KLiSnN2 [P-4m2], Ga substituting for Sn, 1 in 6 | vdW-DF-cx | calculated widest DOS gap near the Fermi level EF: 0.582 eV | calculated E_gap (HOMO-LUMO): 0.000 eV
RbNa2BO3 [Pmmn, orthorhombic] | r2SCAN | calculated widest DOS gap near the Fermi level EF: 3.881 eV | calculated E_gap (HOMO-LUMO): 3.881 eV
SnSe2O6 [Pa-3, cubic], substitutional germanium impurity at the tin site (Ge_Sn), 1/4 substitution | PBE0@PBE | calculated widest DOS gap near the Fermi level EF: 5.512 eV | calculated E_gap (HOMO-LUMO): 5.512 eV
Ge3Si7 [Imm2, orthorhombic], neutral germanium antisite on the silicon site (Ge_Si) (site 4 of 4), simulation box of 30 atoms | PBEsol | calculated widest DOS gap near the Fermi level EF: 0.480 eV | calculated E_gap (HOMO-LUMO): 0.480 eV; vs lab value: Si0.70Ge0.30 (alloy, amorphous): optical gap 1.5 eV (film, hydrogenated amorphous alloy)
magnesium metasilicate (MgSiO3) [C2/m, monoclinic] | PBEsol | calculated widest DOS gap near the Fermi level EF: 4.308 eV | calculated E_gap (HOMO-LUMO): 4.308 eV; vs lab value: MgSiO3 (enstatite, Pbca): band gap 8.8 eV (300 K, normal-incidence specular reflectance)
zinc metasilicate (ZnSiO3) [R32, rhombohedral], substitutional cadmium impurity at the zinc site (Cd_Zn), 1/8 substitution | HSE06@PBE | calculated widest DOS gap near the Fermi level EF: 4.867 eV | calculated E_gap (HOMO-LUMO): 4.867 eV
B2S2Te [I4_1md, tetragonal], substitutional tin impurity at the boron site (Sn_B), 1/12 substitution | HSE03 | calculated widest DOS gap near the Fermi level EF: 0.840 eV | calculated E_gap (HOMO-LUMO): 0.347 eV | M_tot per cell: 0.999 μB | maximum local spin moment: 0.197 μB
GeSi2O6 [C2, monoclinic], substitutional aluminum impurity at the silicon site (Al_Si), 12.5% Al doping | PBEsol | calculated widest DOS gap near the Fermi level EF: 4.109 eV | calculated E_gap (HOMO-LUMO): 0.019 eV
GeSiO4 [I-4, tetragonal], substitutional antimony impurity at the germanium site (Sb_Ge), 1/5 substitution | HSE06@PBE | calculated widest DOS gap near the Fermi level EF: 2.544 eV | calculated E_gap (HOMO-LUMO): 1.870 eV | M_tot per cell: 1 μB | maximum local spin moment: 0.209 μB
InGa3Al2N6 [P-4m2], Hg substituting for In, 1 in 4 | PBEsol (remark: doubtful) | calculated widest DOS gap near the Fermi level EF: 0.903 eV
Zr3Si3N8 [R3, rhombohedral], neutral silicon monovacancy (V_Si), simulation box of 28 atoms | r2SCAN | calculated widest DOS gap near the Fermi level EF: 1.256 eV | calculated E_gap (HOMO-LUMO): 0.681 eV
GaAl2Sb3 [P3m1, trigonal] | LDA | calculated widest DOS gap near the Fermi level EF: 0.358 eV | calculated E_gap (HOMO-LUMO): 0.358 eV
BiSb3S2Te4 [Cm], neutral S-on-Te antisite (site 3 of 4), 30-atom cell | HSE06@PBE | calculated widest DOS gap near the Fermi level EF: 0.613 eV | calculated E_gap (HOMO-LUMO): 0.613 eV
W2Se3Te [P3m1, trigonal], substitutional phosphorus impurity at the tellurium site (P_Te), 1/4 substitution | HSE03 (remark: doubtful) | calculated widest DOS gap near the Fermi level EF: 0.807 eV | M_tot per cell: 0.500 μB | maximum local spin moment: 0.067 μB
Hf3ZrO8 [I-42m, tetragonal], neutral zirconium antisite on the hafnium site (Zr_Hf) (site 2 of 2), simulation box of 48 atoms | PBE0 | calculated widest DOS gap near the Fermi level EF: 6.852 eV | calculated E_gap (HOMO-LUMO): 6.852 eV
InGaAl2O6 [P1], neutral F interstitial, 30-atom cell | HSE06@PBE (remark: doubtful) | calculated widest DOS gap near the Fermi level EF: 1.774 eV